{"compound": "cubic molybdenum", "space_group": "Im-3m", "system": "randomly distributed substitutional Pt on Mo sites, c = 3.0/100 per lattice site, no phonons, direction-averaged", "method": "PBEsol + Kubo-Greenwood", "residual resistivity ρ_0 [μΩ cm]": 19.3, "ratio of residual resistivity ρ_0 to defect content [μΩ cm per % of sites]": 6.4}
{"compound": "amorphous indium zinc oxide with an atomic In:Zn ratio of 5:1", "system": "In atom (bonded to 5 O; 3.83 Å from the defect) at an O vacancy holding one H (charge +1; as H on metal; the missing O was bonded to 4 In; nearest metals In at 2.0 Å, In at 2.3 Å, In at 2.5 Å, In at 2.9 Å and Zn at 3.4 Å)", "method": "r²SCAN", "remark": "not checked against measurements; a learned potential made the glass; without the cell's charged background, about 0.2 eV higher per unit of positive charge; with the core hole its sign may differ", "In 1s binding energy shift in the initial-state approximation, relative to the In mean in the pristine film [eV]": 0.12, "initial-state chemical shift of the In 1s XPS binding energy from the same atom's defect-free value [eV]": -0.04}
{"compound": "hydroxylated w-ZnO(10-10), 3.0 OH_t + 3.0 OH_b + 3.0 H2O per nm²", "system": "surface O atom (bonded to Zn, and to Ti of the adsorbate; 0.1 Å above the adsorbate-free surface's top heavy atom) beside the adsorbed product of the step O-H* + Ti(OiPr)4 → O-Ti(OiPr)3* + iPrOH, coverage = 0.75/nm2", "method": "r2SCAN+rVV10", "remark": "the product may have lower forms", "bonded O–Zn distance [angstrom]": 1.87, "length of the O-Ti bond to the adsorbed species [angstrom]": 1.71}
{"compound": "cubic Mo3Al", "space_group": "Pm-3n", "system": "Au_Mo center", "method": "r²SCAN", "remark": "not checked against measurements", "dissolution energy of Au with elemental bulk Au and Mo as reference states [eV]": 1.83}
{"compound": "initially bare Ta(110), after adsorbing 6.5 Cl per nm²", "system": "reaction HCl(g) → Cl(surface) + 1/2 H2(g), 0.92 nm² cell", "method": "r2SCAN+rVV10", "remark": "this method missed its lab check", "average reaction energy from zero to this coverage [eV]": -2.68}
{"compound": "amorphous In-Zn oxide (In:Zn = 1:2)", "system": "Zn atom (neighbours O at 1.87, 2.00 and 2.03 Å; nearest metal Zn at 2.75 Å; 1.94 Å from the defect) with the most spin in its sphere at an O vacancy with one H 2.7 Å away (charge 0; as H on metal; the missing O was bonded to 1 In and 3 Zn; the metals nearest to the vacant site are Zn at 1.8 Å, Zn at 1.9 Å, Zn at 1.9 Å, In at 2.6 Å and In at 2.9 Å)", "method": "LAK on r2SCAN geometries", "remark": "a learned potential made the glass; it may ionize in a larger cell; this form is never the stable one in HSE06", "integrated s spin density within the atom's PAW sphere [electrons]": 0.071, "p-projected spin density integrated over the atomic PAW sphere [electrons]": 0.067, "d spin density integrated over the atom's PAW sphere [electrons]": -0.002}
{"compound": "Se-for-N substitution at a threefold N bonded to two Si and one Ga, close to the interface between Si3N4 and the polar faces of Al0.25Ga0.75N", "system": "1.3 Å deep in a-Si3N4 beyond interface no. 1 (metal-polar Al0.25Ga0.75N(0001))", "method": "r²SCAN", "remark": "one site in one model; one charge is only metastable; the glass itself may hold the carrier; the defect moves or rebonds away from this site; the same calculation in HSE06 missed its lab check", "+2/+1 CTL relative to the Al0.25Ga0.75N VBM [eV]": 0.70, "+2/0 CTL relative to the Al0.25Ga0.75N VBM [eV]": 0.72}
{"compound": "Ga7AlAs8", "space_group": "F-43m", "system": "Bi on Al's site, an ordered alloy", "method": "HSE", "E_ZPL (hole capture, initial charge 0) [eV]": 0.92, "relaxation energy for hole capture in charge state 0 [eV]": 0.16, "mean phonon energy ħω for hole capture at q = 0 [meV]": 22, "Huang–Rhys factor S (lower bound, hole capture, q = 0)": 7.2, "classical nonradiative hole-trapping barrier (defect charge 0 before capture) [eV]": 0.92, "emission maximum assuming radiative hole capture by a center of charge 0 [eV]": 0.76}
{"compound": "bare (110) surface of GaSb", "system": "etch step NF3(g) → F (on 1 Ga) + NF2 (on 1 Sb) (NF3 breaking its N-F bond), 1.58 nm² slab model", "method": "r2SCAN+rVV10", "remark": "charges from the smooth valence density", "total Bader charge of the gas-derived atoms at the transition state [e]": -0.15, "Bader charge summed over all atoms from the incoming gas in the adsorbed-product configuration [e]": -1.26}
{"compound": "insertion ReCl5(g) + SiCl2(g) → Re(SiCl3)Cl4(g)", "method": "r2SCAN-D4//ωB97X-D3(BJ)", "remark": "the same calculation in ωB97M-V missed its lab check on transition metals' reaction enthalpies; strong spin-orbit coupling is left out; an atom bridges the metal and another atom in the product", "enthalpy of reaction at 298 K [kJ mol⁻¹]": -188.9}
{"compound": "wurtzite-type AlN with lithium substituted on 8.33% and silicon on 16.7% of the cation sites", "system": "zero external stress, random alloy modelled by one Al36Si8Li4N48 SQS", "method": "HSE06 on r2SCAN+rVV10 geometries", "remark": "this method missed its lab check", "calculated band-gap energy (counting any defect levels) [eV]": 3.8}
{"compound": "SiH3Cl on Si-terminated IrSi(011) (cell axes b < a < c) pre-covered with 8.9 Cl/nm²", "system": "lateral cell area: 1.57 nm²", "method": "r2SCAN+rVV10//rev-vdW-DF2", "remark": "the same calculation in rev-vdW-DF2 missed its lab check on clean surfaces; an adsorbed state may be short-lived", "weakening of adsorption relative to the clean surface (positive if weaker) [eV]": 0.14}
{"compound": "an O vacancy near the interface of amorphous Al2O3 on ZnO(11-20)", "system": "0.5 Å into the ZnO from interface 1", "method": "r²SCAN", "remark": "one site in one model; the same calculation in HSE06 missed its lab check", "+2/0 CTL relative to the ZnO VBM [eV]": 1.15}
{"compound": "antipolar Pbca-Hf0.5Zr0.5O2 with 3.12% of the host cations replaced by strontium and 1.56% of the oxygen sites left vacant to compensate", "system": "0% biaxial strain relative to the polar phase's (001) plane, lowest-energy orientation for this phase, one Zr16Hf15SrO63 SQS cell", "method": "r2SCAN+rVV10", "remark": "not checked against measurements", "calculated band-gap energy (counting any defect levels) [eV]": 4.4}
{"compound": "CH2CH adsorbed on Al-terminated NiAl(100)", "method": "r2SCAN+rVV10//rev-vdW-DF2", "remark": "the same calculation in rev-vdW-DF2 missed its lab check", "formation energy referenced to gas-phase CH4 and H2 [eV]": 1.33}
{"compound": "bare β-Si3N4 (0001) surface", "system": "surface Si atom (bonded to 3 N, and to O of the adsorbate; 0.2 Å below the adsorbate-free surface's top heavy atom) beside reacted AlMe2(OiPr) (split into Al (on N), 2 × CH3 (on Si) and C3H7O (on Si)), coverage = 0.67/nm2", "method": "PBEsol ΔSCF on r2SCAN+rVV10 geometries", "remark": "its lab check passed, but had no case like this; the surface is metastable, as it has a lower form; other products may be lower", "binding energy E_b of the silicon 2p3/2 level with respect to the vacuum level of the surface without adsorbates (calibrated to one measured line) [eV]": 107.43, "silicon 2p3/2 core-electron binding energy shift (ΔCEBE) from the same level in the substrate [eV]": 0.71}
{"compound": "metathesis reaction RuF5 + Al(CH3)2Cl → RuClF4 + Al(CH3)2F in the gas phase", "method": "PBE0-D3(BJ)//ωB97X-D3(BJ)", "remark": "not checked against measurements", "enthalpy of reaction at 298 K [kJ mol⁻¹]": -83.7}
{"compound": "hydroxyl-terminated monoclinic HfO2(-111) with 2.3 terminal and 2.3 bridged OH per nm²", "system": "band of the O-H stretch of hydrogen-bonded OH bonded to two Hf (the higher in wavenumber of 2 such; one mode per cell) at the reacting site after the step O-H* + Si(nPr)Cl3 → O-Si(nPr)Cl2* + HCl, A_cell = 1.3 nm²", "method": "GGA-PBEsol", "remark": "the product may have lower forms", "d_avg of the bonds involved in the stretching mode [angstrom]": 1.005}
{"compound": "gaseous AuF3", "system": "name: gold trifluoride", "method": "B2GP-PLYP-D3(BJ)//ωB97X-D3(BJ)", "remark": "not checked against measurements", "vertical first electron affinity [eV]": 4.01, "AEA [eV]": 4.44, "vertical detachment energy of the anion [eV]": 4.96}
{"compound": "(CH3)2NNH2* → CH3N(CH2)NH2* + H* step on an Ir(111) slab with 2.5 Me-amd per nm² already adsorbed", "system": "1.61 nm² cell, Me-amd: N,N'-dimethylacetamidinate", "method": "r2SCAN+rVV10//rev-vdW-DF2", "remark": "the same calculation in rev-vdW-DF2 missed its lab check on clean surfaces' barriers", "E_a from the adsorbed reactant [eV]": 0.71}
{"compound": "Au_i in amorphous Si3N4", "system": "ground-state site in each structural model, averaged over models", "method": "r2SCAN+rVV10 on r2SCAN geometries", "remark": "not checked against measurements; a learned potential made the glass; the guest binds to a flaw of the glass in some cells", "(+1/-1) charge transition level above the VBM [eV]": 1.53}
{"compound": "ZrBr* to Zr* + Br* step over Al-terminated D023 ZrAl3(110)", "method": "harmonic transition-state theory on RPBE//rev-vdW-DF2", "log10(k_1/s⁻¹), forward step, T = 200 °C": -0.3, "log10(k_1/s⁻¹), forward step, T = 300 °C": 2.0, "log10(k_1/s⁻¹), forward step, T = 400 °C": 3.5, "log10(k_rev/s⁻¹) at 300 °C, per site at unit coverages": 9.1}
{"compound": "tetragonal niobium trialuminide", "space_group": "I4/mmm", "system": "Cl diffusing interstitially, transport along [001], the axis of lowest mobility", "method": "PBEsol + harmonic transition-state theory on rescaled r2SCAN geometries and vibrations", "remark": "not checked against measurements; most of the impurity would be trapped at vacancies, so a measured diffusivity would be lower", "log₁₀ D (D in m²/s) at 100 °C": -18.8, "log₁₀ D (D in m²/s) at 400 °C": -13.5, "log₁₀ D (D in m²/s) at 800 °C": -11.1, "apparent activation energy of the diffusion coefficient at 400 °C [eV]": 0.87, "common logarithm of the diffusion frequency factor D₀ in m²/s at 400 °C": -7.0}
{"compound": "amorphous gallium zinc oxide with an atomic Ga:Zn ratio of 1:2", "system": "O atom (bonded to 1 Ga and 3 Zn; 2.86 Å from the defect) at an O vacancy (charge 0; the missing O was bonded to 1 Ga and 2 Zn; nearest metals Ga at 1.5 Å, Zn at 1.5 Å, Zn at 1.9 Å, Ga at 3.0 Å and Zn at 3.3 Å)", "method": "LAK on r2SCAN geometries", "remark": "such values missed their lab check; a learned potential made the glass", "C_Q(¹⁷O) [MHz]": -1.99}
{"compound": "the aqueous oxidation of the Si-Si bond of Si(OH)3-SiH2F (a cluster model of silicon) by H2O2", "system": "3 further explicit waters, etchant at 1 mol/L, multistep oxidation", "method": "ωB97M-V/C-PCM//B3LYP-D4", "remark": "this method missed its lab check; in ωB97M-V/SMD it lies below a neighboring minimum, so is no barrier from that side", "ΔG at 25 °C from the separated reactants to the first transition state (Si–O bond formation with hydrogen transfer) [kJ mol⁻¹]": 33.6}
{"compound": "α-germanium", "system": "(Li_i + Sn_Ge) complex, at the measured lattice, charge +1, atom: Li with 9 Ge at 2.53 to 2.88 Å and 1 Sn at 2.89 Å, part of the defect", "method": "HSE06 ΔSCF on r2SCAN geometries", "remark": "such values missed their lab check, which had only other elements; one k-point can split like atoms by about 0.3 eV", "Li 1s binding energy minus that of interstitial lithium in charge state +1 [eV]": -0.01}
{"compound": "hexagonal lanthanum(III) oxide", "system": "(V_La + Hf_La) complex, charge +1, spin 1/2, about C1 symmetry, nucleus: La with 7 O at 2.27 to 2.82 Å, 2.63 Å from the atom with the most spin", "method": "HSE", "remark": "a lower, rearranged state exists", "Voronoi spin population of the atom [electrons]": -0.004, "p-projected spin magnetization within the atom's PAW sphere [electrons]": -0.001, "d-projected spin magnetization within the atom's PAW sphere [electrons]": -0.002, "f-orbital spin population in the atom's PAW sphere [electrons]": -0.001}
{"compound": "reaction SiH4* → SiH3* + H* on Ni/Si-terminated NiSi(111) precovered with 1.9 (EtCp) per nm²", "system": "lateral cell area: 1.54 nm²", "method": "optB88-vdW//rev-vdW-DF2", "remark": "not checked against measurements; an adsorbed state may be short-lived", "surface reaction energy ΔE, each adsorbate in its own cell [eV]": -1.15}
{"compound": "the aqueous cleavage of the Si-O bond of Si(NH2)(OH)2-OSiH3 (a cluster model of silicon oxynitride) by OH⁻ with N(CH3)4⁺", "system": "3 further explicit waters, etchant at 1 mol/L, its parts already together, associative path", "method": "ωB97M-V/SMD//B3LYP-D4", "remark": "this method missed its lab check", "gas-phase electronic term ΔE‡_gas of the Gibbs energy of activation at 25 °C [kJ mol⁻¹]": 39.2, "continuum solvation correction ΔΔG_solv to the free-energy barrier at 25 °C [kJ mol⁻¹]": 15.6, "zero-point correction to the Gibbs free energy barrier at 25 °C [kJ mol⁻¹]": -5.4, "thermal enthalpy term in the activation free energy at 25 °C [kJ mol⁻¹]": -1.2, "activation entropy term −TΔS‡ at 25 °C [kJ mol⁻¹]": 2.4}
{"compound": "α-cristobalite SiO2(101) with 4.9 Q³ silanols/nm²", "system": "surface O atom (bonded to H and Si, and to Mo of the adsorbate; donating an H bond to O; 0.3 Å below the adsorbate-free surface's top heavy atom) beside intact adsorbed MoCl5, coverage = 0.61/nm2", "method": "r2SCAN on r2SCAN+rVV10 geometries", "Bader atomic charge q(O) in the electronic ground state [e]": -1.48, "final-state partial charge on O from Bader analysis, including the charge of the core hole [e]": -0.94}
{"compound": "monoclinic ZrO2", "space_group": "P21/c", "system": "Se on O's site, on the O site with 4 Zr neighbours at a mean 2.21 Å, net spin 0 μB at charge +4 and 1 μB at charge +3, in a metastable form at charge +3", "method": "DD-r2SCAN", "remark": "it has rearranged away from the named sites; one charge is never the lowest (negative U); such barriers missed their lab check, and real ones can be far lower", "nonradiative electron capture barrier in the Marcus approximation, charge state +4 before capture [eV]": 0.09}
{"compound": "glassy Ga2O3", "system": "Ga atom (bonded to 4 O; to 5 O without the defect; 2.30 Å from the defect) at an O vacancy with one H 3.0 Å away (charge -1; as H on metal; the missing O was bonded to 3 Ga; the metals nearest to the vacant site are Ga at 1.5 Å, Ga at 1.8 Å, Ga at 2.3 Å, Ga at 3.2 Å and Ga at 3.5 Å)", "method": "r²SCAN", "remark": "not checked against measurements; a learned potential made the glass; metals trap two of the electrons; without the cell's charged background, about 0.2 eV higher per unit of positive charge; with the core hole its sign may differ", "Ga 1s binding energy shift in the initial-state approximation, relative to the Ga mean in the pristine film [eV]": 0.71, "initial-state chemical shift of the Ga 1s XPS binding energy from the same atom's defect-free value [eV]": 0.68}